DFT results

compound, symmetry, system, method, remark, result, expt.
Ta5Zn, P2/m, -, r2SCAN, -, a-axis length 4.478 Å; unit-cell parameter b 3.458 Å; c lattice constant 7.101 Å; density 15.44 g/cc; mean distance to the closest neighbouring atom 2.806 Å; mean separation ⟨d⟩ between zinc and its 14 closest neighbors 3.003 Å, -
Zr3V2C5, R-3m, "neutral Zr vacancy (site 1 of 2), 40-atom cell", r2SCAN, -, DOS within ~0.4 eV of E_F 0.365 states/eV per atom, -
ordered InSe0.125S0.875, "Pm, #6", "Cl_S center (site 4 of 7), 1 out of 14", HSE06, -, energy of substitution 0.80 eV, -
(11-20)-oriented Co2Pd2Ni3 surface, "R3m, #160", 3.9 Å slab, r2SCAN, -, specific surface energy 2.00 J/m^2, -
(100)-oriented Cs2TiBr5I surface, "I4mm, #107", 3.8 Å slab, LDA, -, "calculated direct gap E_g,dir 1.323 eV", -
ordered In0.6Ga0.4P, "C2, #5", -, PET-OMat-S+D3(BJ) (machine-learned potential), -, formation energy from the elements -0.27 eV/atom, -
Ta2MoSi2C5, "P3m1, #156", "B_Si center (site 1 of 2), 1 out of 8", PET-OMAD-S (machine-learned potential), -, energy of substitution 1.94 eV, -
Ni6HfGe4, P-6m2, "neutral Ge vacancy (6-fold site), 33-atom cell, from the pure elements", r2SCAN, -, ΔE_f 2.03 eV, -
(11-20)-oriented SrNiF6 surface, "R-3m, #166", 3.6 Å slab, HSE06, -, specific surface energy 0.22 J/m^2, -
weissbergite (TlSbS2), P-1, "(100) surface, 8.6 Å film", r2SCAN, -, calculated band gap E_g 1.47 eV, bulk TlSbS2 (P-1): band gap = 1.67 eV (direct)
NaLi3H12Si8O24, "P1, #1", -, PBEsol, doubtful: the cell isn't fully relaxed, longitudinal sound speed in the polycrystalline material 5.762 km/s; v_t (polycrystal) 3.519 km/s; θ_D from the mean sound velocity 533.1 K, -
(010)-oriented Y6AsSb5 surface, "C2/m, #12", 12.8 Å slab, r2SCAN, -, mean distance to the closest neighbouring atom 2.986 Å; film thickness (nucleus to nucleus) 11.22 Å; minimum nearest-neighbour distance 2.820 Å, -
Ru2CuZn9, P4/mmm, "neutral Cu-on-Zn antisite (site 3 of 4), 48-atom cell, from the pure elements", PET-MAD-S 1.6 (machine-learned potential), -, ΔE_f 0.15 eV, -
Ti2CoAl3, "P63/mmc, #194", -, MACE-MPA-0 (machine-learned potential), -, B_0 135 GPa, -
Zr2TiGa2, "P4/mbm, #127", -, HSE06, doubtful: it includes the strain energy of another functional's geometry, formation energy from the elements -0.62 eV/atom, -
PtNi3Ge4, "Pm, #6", -, MS0, doubtful: it includes the strain energy of another functional's geometry, formation energy from the elements -0.42 eV/atom, -
(001)-oriented Sn2HgBi2 surface, "P-1, #2", 23.0 Å slab, LDA, -, vacuum work function 4.34 eV, -
(110)-oriented Ti4NbRu5 surface, "P4/mmm, #123", 8.7 Å slab, r2SCAN, -, vacuum work function 4.54 eV, -
HfSnO4, "I-4m2, #119", "neutral v_Hf center, cell size N_atoms = 30", PBEsol, -, total spin moment m_s of the cell 4 μB; largest local magnetic moment (spin contribution) 0.466 μB, -
CaV2O5, "P21/m, #11", "Cd_V center, 1 out of 8", PBEsol, doubtful: it relaxed to a cell whose proportions differ from the given one's by over 8%, total spin moment m_s of the cell 2.484 μB; largest local magnetic moment (spin contribution) 0.675 μB, -
(11-20)-oriented Sr3NBi surface, "P63/mmc, #194", 7.2 Å slab, PBEsol+D3(BJ), doubtful: it includes the strain energy of another functional's geometry, specific surface energy 1.01 J/m^2, -
WMo8, I4/mmm, -, HSE06, -, DOS within ~0.2 eV of E_F 0.427 states/eV per atom, -
Ni2ZrGe2, I4/mmm, "(100) surface, 7.6 Å film", HSE12s, doubtful: it includes the strain energy of another functional's geometry, specific surface energy 2.11 J/m^2, -
delta-Pd2Al3, -, "Ge_Pd center, Ge doping level: 8.33%", r2SCAN, -, a-axis length 4.245 Å; c lattice constant 5.144 Å; mean distance between the dopant and its 11 nearest neighbours 2.768 Å; change in cell volume per atom 1.006 %, -
Zr2RuZn, "P4/mmm, #123", -, r2SCAN+D3(BJ)-ATM, doubtful, Fermi velocity averaged over the Fermi surface 3.804 10⁵ m/s, -
WAs2, "C2/m, #12", "Sn_W center, Sn doping level: 25%", r2SCAN, -, DOS within ~0.4 eV of E_F 0.365 states/eV per atom, -
KB3H8, "Cmcm, #63", -, r2SCAN50, -, calculated largest spacing between adjacent energy levels near the Fermi level 9.852 eV; calculated HOMO-LUMO gap 9.852 eV, -
NaLiBa2H6, "P4/mmm, #123", "Ca_Na center, 1 out of 4", r2SCAN+D3(BJ), doubtful, total spin moment m_s of the cell 0.001 μB; largest local magnetic moment (spin contribution) 0.000 μB, -
MgSnGe2O6, C2/c, "(001) surface, 10.7 Å film", LDA, -, calculated band gap E_g 2.69 eV, -
Y2HoCs3Se6, "C2/m, #12", -, HSE06, -, largest local magnetic moment (spin contribution) 3.943 μB, -
rock-salt SnSe, Fm-3m, "P substituting for Se, 1 in 16", optB86b-vdW, doubtful: it includes the strain energy of another functional's geometry, energy of substitution 1.06 eV, -
(110)-oriented Tl4InBr5 surface, "I4/m, #87", 14.6 Å slab, HSE06, -, CBM depth below vacuum 2.59 eV, -